MnAuSn (space group F-43m), (110) surface
functional: DFT (r2SCAN)
E_vac − E_F: 4.52 eV

GaSrAs (space group Pnma), (0 0 1) surface plane
functional: DFT (r2SCAN)
remark: on (001), next to Ga and Sr
H2 dissociation barrier relative to the adsorbed molecule at the r2SCAN level: 0.36 eV
H2 dissociation barrier starting from the gas-phase molecule at the r2SCAN level: 0.265 eV
r²SCAN transition state energy for dissociative chemisorption of H2: 0.26 eV

BaN2 (space group C2/c)
functional: r²SCAN+rVV10
density: 5.02 g/cm³
energy relative to the most stable decomposition products: -256 meV/atom
atomisation energy per atom: 4.70 eV/atom
D(E_F): 0.22 per eV per atom

ZnLa2O4 (space group Cmce), (0 0 1) surface plane
functional: DFT (r2SCAN)
remark: may be polar
surface energy σ: 2.00 J m-2

ordered Mg0.5Hg0.25Cd0.25Se (space group I-42m)
functional: DFT (r2SCAN)
rigidity modulus: 16 GPa
modulus of elasticity: 43 GPa

InRbTe (space group Cmcm)
functional: rev-vdW-DF2
heat of formation: -0.68 eV/atom

N3SO2F (space group Cc), As substitutional on S
functional: the study of a defect in DD-RSH-CAM (with r²SCAN+rVV10's lattice and size correction)
E_C − E_D (DD-RSH-CAM): 7.07 eV
defect acceptor level above the VBM (DD-RSH-CAM): 4.42 eV
min(E_T − E_V, E_C − E_T) for the deepest defect level in DD-RSH-CAM: 4.42 eV

VInO4-V, (0 1 0) surface plane, another cut
functional: DFT (r2SCAN)
surface energy σ: 0.68 J m-2